Task: estimate the r2SCAN+rVV10 result for Rb6I2BrCl2 (C2/m).
Answer: net spin moment (with spin-orbit coupling) 0.96 μB per formula unit

Task: estimate the r2SCAN+rVV10 result for PdBrCl (P21/c).
Answer: electron mass within layers 1.1 m_e, electron density of states mass 5.0 m_e, effective density of conduction states at 300 K 2.8e+20 per cm³, distance to the next conduction band 0.00 eV, hole mass 1.9 m_e and hole mass within layers 1.7 m_e

Q: What does r2SCAN give for TiNi15Si4 (P4/mmm)?
A: The absorption of a small sphere in water (400 to 700 nm) is 14 μm²/μm³ and the absorption of a small sphere in water (700 to 1350 nm) is 2.4 μm²/μm³.

Q: What does HSE06 give for NaUO3Cl (P21/m)?
A: The calculated least direct gap is 3.88 eV, the calculated band gap with spin-orbit coupling is 3.38 eV and the calculated least direct gap with spin-orbit coupling is 3.43 eV.

Task: estimate the r2SCAN result for Ag4SbS5 (I4/m).
Answer: elastic constant (C16) 3.9 GPa

Task: estimate the r2SCAN+rVV10 result for MgMnSe2 (Pna21).
Answer: mean Bader charge (Mg) 1.65 e, mean Bader charge (Mn) 1.14 e and mean Bader charge (Se) -1.39 e

Task: estimate the HSE06 result for Li5MnN4 (Pmmn).
Answer: calculated least direct gap 1.97 eV and calculated band gap with spin-orbit coupling 1.97 eV

Q: What does r2SCAN give for Ti3NbSn2N2 (P3m1)?
A: The electrons per atom (filled shells, Ti 3d) is 2.8, the band centre from the Fermi level (filled shells, Ti 3d) is -2.66 eV, the electrons per atom (filled shells, Nb 4d) is 4.0, the band centre from the Fermi level (filled shells, Nb 4d) is -3.03 eV, the electrons per atom (filled shells, Sn 5s) is 1.4 and the band centre from the Fermi level (filled shells, Sn 5s) is -7.98 eV.